First-principles data

SnPb4S2Te3 (space group I4mm) by DFT-HSE06 -> calculated VBM–CBM gap 0.3 eV
C4H4Cl2 (space group P-1), at 3 GPa by HSE06+D3 -> calculated VBM–CBM gap 3.3 eV
C22H8NiO6S12 (space group P21/c), at 1.5 GPa by rSCAN -> calculated VBM–CBM gap 0.6 eV
HfTa2C (space group Cmmm), +3% uniaxial strain along [100] by DFT-PBEsol -> calculated VBM–CBM gap 0.0 eV
Lu2GeTe (space group I-42d) by r²SCANh -> calculated VBM–CBM gap 1.1 eV
Na2IrF6 (space group P-31m), at 2.5 GPa by DFT-HSE06 -> calculated VBM–CBM gap 2.0 eV
Cs2InF5 (space group P4/mmm), +1.5% biaxial strain in the (001) plane by DFT-HSE06 -> calculated VBM–CBM gap 7.0 eV
Na2SrBe2F8 (space group R-3m), +2.4% shear strain between [11-20] and [1-100] by DFT-HSE06 -> calculated VBM–CBM gap 9.4 eV
Sn3Cd3SSe5 (space group P3m1) by DFT-HSE06 -> calculated VBM–CBM gap 0.9 eV
Cd6HgTe7 (space group R3m) by DFT-PBEsol -> calculated VBM–CBM gap 0.2 eV
Sc2STe2 (space group R-3m), -1.6% biaxial strain in the (0001) plane by rev-vdW-DF2 -> calculated VBM–CBM gap 0.0 eV
CS2 (space group P42/mnm) by DD-RSH-CAM -> calculated VBM–CBM gap 5.1 eV
CuAl3 (space group Pm-3m) by DFT-PBEsol -> calculated VBM–CBM gap 0.0 eV
Sr2Ti2As2OF2 (space group I4/mmm) by DFT-r2SCAN -> calculated VBM–CBM gap 0.0 eV
HfZrB4 (space group P6/mmm), -3% biaxial strain in the (10-10) plane by DFT-PBEsol -> calculated VBM–CBM gap 0.0 eV
MoO3 (space group Cmcm), -0.5% uniaxial strain along [010] by DFT-HSE06 -> calculated VBM–CBM gap 1.1 eV [expt.: unstrained MoO3 (Pnma): optical gap 3.05 eV (approximate)]